DFT results

formula	symmetry	theory	result
Rb<sub>3</sub>PbGe<sub>2</sub>Cl<sub>9</sub>	No. 164	r2SCAN with spin–orbit coupling	spin splitting of the valence band 0.00 meV; linear spin-splitting coefficient for holes 0.00 eV Å; CB split-off energy 0.82 eV; energy separation of the spin-split conduction bands 0.00 meV; conduction-band spin-splitting coefficient α 0.00 eV Å
H<sub>14</sub>SiC<sub>4</sub>N<sub>2</sub>F<sub>6</sub>	No. 2	r2SCAN with spin–orbit coupling	spin splitting of the valence band 0.00 meV; linear spin-splitting coefficient for holes 0.00 eV Å; energy separation of the spin-split conduction bands 0.00 meV; conduction-band spin-splitting coefficient α 0.00 eV Å
Sr<sub>2</sub>AlO<sub>3</sub>Cl	No. 129	r2SCAN with spin–orbit coupling	spin splitting of the valence band 0.00 meV; linear spin-splitting coefficient for holes 0.00 eV Å; energy separation of the spin-split conduction bands 0.00 meV; conduction-band spin-splitting coefficient α 0.00 eV Å
PbScO<sub>2</sub>F	No. 99	r2SCAN with spin–orbit coupling	spin splitting of the valence band 11 meV; energy separation of the spin-split conduction bands 100 meV; conduction-band spin-splitting coefficient α 0.94 eV Å
MgPtF<sub>6</sub>	No. 148	r2SCAN with spin–orbit coupling	spin splitting of the valence band 0.00 meV; linear spin-splitting coefficient for holes 0.00 eV Å; energy separation of the spin-split conduction bands 0.00 meV; conduction-band spin-splitting coefficient α 0.00 eV Å
Rb<sub>5</sub>Tl<sub>3</sub>O	No. 63	r2SCAN with spin–orbit coupling	spin splitting of the valence band 0.00 meV; linear spin-splitting coefficient for holes 0.00 eV Å; energy separation of the spin-split conduction bands 0.00 meV; conduction-band spin-splitting coefficient α 0.00 eV Å
Na<sub>2</sub>CaAsF	No. 123	r2SCAN with spin–orbit coupling	spin splitting of the valence band 0.00 meV; linear spin-splitting coefficient for holes 0.00 eV Å; energy separation of the spin-split conduction bands 0.00 meV; conduction-band spin-splitting coefficient α 0.00 eV Å
Pb<sub>2</sub>PoI<sub>2</sub>	No. 166	r2SCAN with spin–orbit coupling	spin splitting of the valence band 0.00 meV; linear spin-splitting coefficient for holes 0.00 eV Å; energy separation of the spin-split conduction bands 0.00 meV; conduction-band spin-splitting coefficient α 0.00 eV Å
La<sub>4</sub>N<sub>2</sub>S<sub>3</sub>	No. 12	r2SCAN with spin–orbit coupling	spin splitting of the valence band 0.00 meV; linear spin-splitting coefficient for holes 0.00 eV Å; energy separation of the spin-split conduction bands 0.00 meV; conduction-band spin-splitting coefficient α 0.00 eV Å
C<sub>16</sub>H<sub>11</sub>F<sub>3</sub>N<sub>2</sub>O<sub>3</sub>	No. 2	r2SCAN with spin–orbit coupling	spin splitting of the valence band 0.00 meV; linear spin-splitting coefficient for holes 0.00 eV Å; energy separation of the spin-split conduction bands 0.00 meV; conduction-band spin-splitting coefficient α 0.00 eV Å
SrCaB<sub>5</sub>O<sub>9</sub>Cl·H<sub>2</sub>O	No. 1	r2SCAN with spin–orbit coupling	spin splitting of the valence band 0.00 meV; energy separation of the spin-split conduction bands 0.00 meV
PbBiS<sub>2</sub>Br	No. 11	r2SCAN with spin–orbit coupling	spin splitting of the valence band 0.00 meV; linear spin-splitting coefficient for holes 0.00 eV Å; energy separation of the spin-split conduction bands 0.00 meV; conduction-band spin-splitting coefficient α 0.00 eV Å
C<sub>8</sub>H<sub>20</sub>ClCrNO<sub>3</sub>	No. 5	r2SCAN with spin–orbit coupling	spin splitting of the valence band 0.00 meV; energy separation of the spin-split conduction bands 0.00 meV
Cs<sub>2</sub>SrCaF<sub>6</sub>	No. 123	r2SCAN with spin–orbit coupling	spin splitting of the valence band 0.00 meV; linear spin-splitting coefficient for holes 0.00 eV Å; energy separation of the spin-split conduction bands 0.00 meV; conduction-band spin-splitting coefficient α 0.00 eV Å
CdPoI	No. 12	r2SCAN with spin–orbit coupling	spin splitting of the valence band 0.00 meV; linear spin-splitting coefficient for holes 0.00 eV Å; energy separation of the spin-split conduction bands 0.00 meV; conduction-band spin-splitting coefficient α 0.00 eV Å
Na2CaMgSb2	Pmc21	r2SCAN with spin–orbit coupling	spin splitting of the valence band 40 meV; linear spin-splitting coefficient for holes 0.56 eV Å; energy separation of the spin-split conduction bands 0.00 meV; conduction-band spin-splitting coefficient α 0.11 eV Å